DFT results

compound & space group & theory & result \\
\hline
Y3Mg3Ir2Zn & P-62m & r²SCAN & field gradient Vzz (Y) 5.52 ×10²¹ V/m²; field gradient's asymmetry (Y) 0.75; field gradient Vzz (Mg) -0.58 ×10²¹ V/m²; field gradient's asymmetry (Mg) 0.66; quadrupole coupling size (Mg) 2.80 MHz; highest NQR line (Mg) 0.784 MHz \\
rhombohedral K3VBr6 & R-3c, No. 167 & r2SCAN+U+rVV10 & electron density of states mass 16 m_e; effective density of conduction states at 300 K 1.7e+21 per cm³; distance to the next conduction band of its spin 1.21 eV; hole mass 35 m_e; hole density of states mass 22 m_e; effective density of valence states at 300 K 2.6e+21 per cm³ \\